Simulation summary

Formula & Symmetry & Theory & Result \\
\hline
Mg₃O₂S & P3̄m1 & revTPSS & volume 12.0 Å³/atom \\
Co₄PtGe & P6̄m2 & LAK & net moment 1.22 μB/atom \\